When ordered Mg0.5Cd0.5Se (I-42d) is calculated with r2SCAN+D3(BJ)+SOC, the calculated band gap is 2.07 eV.
We ran HISS on a (1 1 0)-oriented Mg4Sc3Ag surface (P4/mmm) (d_slab = 4.9 Å) and found that its E_vac − EF is 3.66 eV.
We ran r2SCAN on a neutral Ag interstitial in Ba2AgZn4Al3 (P-4m2) (40-atom cell) and found that its largest displacement of a host atom is 0.470 angstrom.
We ran PET-OMat-S (machine-learned potential) on a W-for-Si substitution (WSi) (4-fold site) in Pt2Si3 (P63/mmc) (1 of 18 replaced) and found that its substitution energy is 2.48 eV.
We ran LDA on a neutral Cl vacancy (site 1 of 3) in SnCl2 (C2/m) (27-atom cell) (remark: doubtful: the moment doesn't fit the electron count, so bands are partly filled on this k-mesh) and found that its M_tot per cell is 0.889 μ_B and its largest on-site spin moment is 0.347 μ_B.
When a (001) slab of TaNb11 (~15 Å thick) is calculated with HSEsol, the E_vac − EF is 3.61 eV.
When MoCr8 (I4/mmm) is calculated with r2SCAN, the cell parameter a is 8.616 angstrom, the cell length c is 2.873 angstrom, the D_calc is 7.971 g cm⁻³, the average nearest-neighbor distance is 2.436 angstrom and the minimum nearest-neighbour distance is 2.397 angstrom.
We ran SCAN on neutral O at an interstitial site (O_i) in WCr4 (I4/m) (tungsten-rich, 25 atoms/cell) (remark: doubtful: it includes the strain energy of another functional's geometry) and found that its formation energy is -1.06 eV.